Mg4In3 (space group P63/m) was studied in r2SCAN, where its formation energy equals -0.09 eV/atom.

Within optB86b-vdW, trigonal Mg2Y3In (space group P-3m1) (remark: doubtful: it includes the strain energy of another functional's geometry) is found to have a formation energy of -0.28 eV/atom.

cubic HfRhCuZn (space group F-43m) was studied in r2SCAN+SOC (remark: doubtful: it includes the strain energy of another functional's geometry), where its formation energy equals -0.45 eV/atom.

delta-TaNO was studied in SevenNet-l3i5 (machine-learned potential), where its formation energy equals -1.88 eV/atom.

Within vdW-DF3-opt1, rhombohedral Ta3In2Se6 (space group R32) (remark: doubtful: it includes the strain energy of another functional's geometry) is found to have a formation energy of -0.72 eV/atom.

Within LDA, orthorhombic LaPd4Ga (space group Cmmm) (remark: doubtful: it includes the strain energy of another functional's geometry) is found to have a formation energy of -0.79 eV/atom.

An atomically thin sheet of monoclinic MoReS3Se (space group Cm) (thickness 1 layer) was studied in optPBE-vdW (remark: doubtful: it includes the strain energy of another functional's geometry), where its formation energy equals -0.53 eV/atom.

Within PBEsol+D3(BJ), tetragonal LaAu2GaSi (space group P4/nmm) (remark: doubtful: it includes the strain energy of another functional's geometry) is found to have a formation energy of -0.76 eV/atom.

monoclinic VCr5Mo (space group P2_1/m) was studied in PBEsol, where its formation energy equals -0.01 eV/atom.

Within PBEsol, monoclinic SbGaS2Te (space group Cc) is found to have a formation energy of -0.35 eV/atom.

orthorhombic PtNiCu3 (space group Imm2) was studied in LDA (remark: doubtful: it includes the strain energy of another functional's geometry), where its formation energy equals -0.02 eV/atom.

Within SevenNet-l3i5 (machine-learned potential), monoclinic ordered CuAl0.25Ga0.75O2 (space group C2/m) is found to have a formation energy of -1.51 eV/atom.

orthorhombic Ta6CuPd3 (space group Amm2) was studied in PET-MAD-S 1.6 (machine-learned potential), where its formation energy equals -0.21 eV/atom.

Within PET-OMAD-S (machine-learned potential), monoclinic Ag5Cu2 (space group C2/m) is found to have a formation energy of 0.05 eV/atom.

monoclinic Rb2Te5 (space group C2/m) was studied in rMS-RPBEl (remark: doubtful: it includes the strain energy of another functional's geometry), where its formation energy equals -0.58 eV/atom.

Ca3Ir2Zn3 (space group Cmcm) was studied in HSE06 (remark: doubtful: it includes the strain energy of another functional's geometry), where its formation energy equals -0.37 eV/atom.